Calculated properties

Calculations on O vacancy close to the Al0.25Ga0.75N(0001)/Al2O3 interface (interface 1: amorphous Al2O3 on the (0001) Ga-terminated face of Al0.25Ga0.75N, site 0.8 Å into the Al2O3, bonded to 2 Al + 1 Ga) with HSE06 (remark: one site in one model; a nearby site is lower; a lower state of another sort isn't counted; a lower structure may be missing; this method missed its lab check) yield a transition level above valence band of Al0.25Ga0.75N (+2/0) of 2.37 eV, a transition level below conduction band of Al0.25Ga0.75N (+2/0) of 1.35 eV, a transition level above valence band of amorphous Al2O3 (+2/0) of 2.66 eV and a transition level below conduction band of amorphous Al2O3 (+2/0) of 2.78 eV.

Calculations on an N vacancy in the near-interface region of Si3N4 on polar-face Al0.25Ga0.75N (interface 2 between Al0.25Ga0.75N (N face, (000-1)) and amorphous Si3N4, 3.7 Å into the Si3N4, 3 Si nearest neighbours) with TASK (remark: one site in one model; one charge is only metastable; the glass itself may hold the carrier; the same calculation in HSE06 missed its lab check) yield a transition level above valence band of Al0.25Ga0.75N (+2/+1) of -0.01 eV.